Compound & Symmetry & Case & Theory & Remark & Result \\
\hline
gallium arsenide (GaAs) & - & H–vacancy defect pair (H_{i}–V_{Ga}), overall spin moment 1 μB when the defect charge is -1, 0 μB when it is -2 & DD-r2SCAN & such barriers missed their lab check, and real ones can be far lower & classical barrier for electron capture at charge state -1 (configuration-coordinate diagram) 0.72 eV; Marcus barrier for electron capture in charge state -1 1.14 eV; activation barrier for capture of a hole at charge -2, Marcus model 0.27 eV \\
bare C54-TiSi2(001) & - & N atom (in C2H6N; bonded to 2 C, and to Ti of the surface) of reacted ZrCp(NMe2)3 (split into C9H17N2Zr (on Si and Ti) and C2H6N (on Ti)), coverage 0.64 per nm² & r2SCAN+rVV10 & the thin slab distorts; the surface is metastable, as it has a lower form; other products may be lower & internuclear distance of the nitrogen-carbon bond 1.46 Å; length of the N-Ti bond to the substrate 2.01 Å; height above the topmost non-hydrogen atom of the adsorbate-free surface 2.2 Å \\
tetragonal strontium titanate & - & Ag-for-Ti substitution, overall spin moment 2 μB when the defect charge is -1, 1 μB when it is -2 & DFT-HSE06 & depends on the cell's size; may include a distortion of the host itself & transition level ε(-1/-2) measured from the VBM 1.52 eV; transition level ε(-1/-2) measured down from the CBM 1.83 eV \\
gas-phase abstraction pathway from Ti(CH3)Cl3 + Cl to Ti(CH2)Cl3 + HCl & - & - & transition-state theory with Eckart tunneling on CCSD(T)//ωB97X-D3(BJ) & not checked against measurements; its basis overbinds saddles with such heavy atoms, so the barrier is probably too low & log10 of the high-pressure-limit rate constant (cm³ molecule⁻¹ s⁻¹) at 100 °C -12.3; log10 of the high-pressure-limit rate constant (cm³ molecule⁻¹ s⁻¹) at 200 °C -12.2; log10 of the high-pressure-limit rate constant (cm³ molecule⁻¹ s⁻¹) at 300 °C -12.1; log10 of the high-pressure-limit rate constant (cm³ molecule⁻¹ s⁻¹) at 400 °C -12.0 \\
silicon (amorphous, hydrogenated, 10 at.% H, cell formula H12Si108) & - & reaction Si-Si + CH3OH → Si-OCH3 + H-Si of one molecule with one Si-Si bond, avg. over 3 typical bond sites & PBE0-D3(BJ) on r2SCAN+rVV10 geometries & barely checked against measurements; a learned potential made the glass; probably about 0.2 eV too low, to judge by coupled cluster on molecules; many such bonds gave no path; at some sites the attacked bond doesn't fully break; at some sites a higher saddle may lie on the way & barrier height from the molecule's lowest-energy configuration adjacent to the bond 2.59 eV \\
aqueous-phase scission of the germanium–oxygen bond in Ge(OGeH3)2(OH)-OGeH3 (a molecular model for GeO2) by H3PO4 & - & explicit solvation by 3 further H2O, 1 mol dm⁻³ etchant, by an associative mechanism & PBE0-D3(BJ)/SMD//B3LYP-D4 & this method missed its lab check & relative Gibbs energy of the pre-reactive complex (25 °C, separated reactants as zero) -4.9 kJ mol⁻¹; Gibbs free energy of the first transition state (Ge-O bond formation) relative to the separated reactants at 25 °C 26.1 kJ mol⁻¹; G_rel of the 1st intermediate (adduct, T = 25 °C, referenced to separated reactants) 19.3 kJ mol⁻¹; free energy of the second transition state (2 hydrogen transfers) with respect to the isolated reactants at 25 °C 33.9 kJ mol⁻¹; free energy of intermediate 2 (an adduct) with respect to the isolated reactants at 25 °C 17.1 kJ mol⁻¹; ΔG(TS3, Ge–O cleavage) vs. separated reactants at 25 °C 33.5 kJ mol⁻¹ \\
layered hexagonal (held flat) GaN with Be on 25% of the cation sites and Zr on 25% of the cation sites & - & stress-free, one quasi-random Ga24Be12Zr12N48 cell & DFT-PBEsol & not checked against measurements & unit-cell dimension a 3.321 Å; lattice constant c 4.706 Å \\
antipolar orthorhombic (Pbca) Hf0.5Zr0.5O2 with Ca on 6.25% of the cation sites and compensating vacancies on 3.12% of the O sites & - & clamped to the polar phase's (001) plane at +2% biaxial strain, in its own lowest orientation, one quasi-random Hf15Zr15Ca2O62 cell & DFT (LDA) & not checked against measurements & min(apc, bpc, cpc) 4.902 Å; intermediate pseudo-cubic cell parameter 5.102 Å; pseudocubic long-axis length 5.305 Å \\
the gas-phase dissociative ionization e⁻ + Cr(C2Me2)(CO)4 → Cr(C2Me2)(CO)3 + CO⁺ + 2 e⁻ & - & C2Me2: 2-butyne & PBE0-D3(BJ)//ωB97X-D3(BJ) & not checked against measurements; a ground state's spin is unsure & thermochemical reaction threshold ΔE(0 K) 15.89 eV \\
B-doped silica glass with B/Si = 4/15 (simulated as Si30B8O72) & - & reaction Si-O + NH3 → Si-NH2 + H-O of one molecule with one Si-O bond, after reaction at a typical 1.61 Å bond between the Si under attack (4 O neighbors) and the leaving O (2 Si neighbors, bond angle 153°) & r2SCAN+rVV10 & the glass is a bond-switching model & net atomic charge on the attacked Si (Bader) 3.23 e; q_Bader(leaving O) -1.51 e; atoms-in-molecules (AIM) net charge of the molecule's nitrogen -1.63 e; Bader charge of the transferred hydrogen 0.65 e \\
single Cs atom on free-standing monolayer 1H-MoSe2 with one Se of the top layer substituted by O & - & - & RPBE on r2SCAN+rVV10 geometries & not checked against measurements & out-of-plane diffusion barrier across the sheet from the top side, from the landing site 10.40 eV; Ea for penetration of the sheet from below, from the landing site 9.98 eV \\
ordered PbZr0.5Ti0.5O3 & R3m & Pt-for-Zr substitution & DFT-r2SCAN & the spin is unsure & N_unpaired (q = +3) 3; N_unpaired (q = +2) 2; N_unpaired (q = +1) 1; N_unpaired (q = 0) 0.0; N_unpaired (q = -4) 0.0; Pt site-projected magnetic moment inside the PAW augmentation sphere, defect charge +3 0.64 μB \\
molybdenum (Mo) & Im-3m & substitutional Al-P pair (both on Mo sites), supercell with 108 lattice sites & PBEsol on rescaled r2SCAN geometries & the same calculation in r2SCAN missed its lab check on indium's pairs in Cu and Ag; may not be converged with the k-mesh & binding energy of the lowest-energy configuration found (positive = attractive) 0.031 eV \\
the reaction SiH2I2* → SiH2I* + I* on Si-terminated tetragonal WSi2(112) precovered with 5.6 I per nm² & - & 1.24 nm² cell & harmonic transition-state theory on rev-vdW-DF2 & this method missed its lab check on clean surfaces' barriers; the surface itself rearranges; the layer rearranges into a higher form than its reference, and a lower one may exist; an adsorbed state may be short-lived; the layer has a lower arrangement that the search missed; may include a further rebuilding of the surface & log10 of the site-normalized backward rate constant in s⁻¹ at unit coverages, 300 °C 3.5 \\
P diffusion along the coincidence-site-lattice interface between Rh(111) and O-terminated α-quartz SiO2(0001) & - & 13:4 surface unit cells, twist angle 13.9°, in-plane strain in SiO2 of -1.5% and -1.5% & DFT-r2SCAN & this method missed its lab check; an idealized interface; metastable, as the host can rebuild around the defect & energy barrier for P interstitial or interstitialcy migration along [-101] 1.81 eV; energy barrier for P interstitial or interstitialcy migration along [1-21] 1.81 eV \\
ZrSiO4 & I41/amd & Re on Zr's site & DFT-HSE06 & spin-orbit coupling matters here, and is left out; less sure for a partly filled d or f shell; the host's gap may be too narrow & transition level ε(+3/+2) measured from the VBM 0.83 eV; transition level ε(+3/+2) measured down from the CBM 5.63 eV; transition level ε(+2/+1) measured from the VBM 2.00 eV; transition level ε(+2/+1) measured down from the CBM 4.46 eV; transition level ε(+1/0) measured from the VBM 3.06 eV; transition level ε(+1/0) measured down from the CBM 3.40 eV \\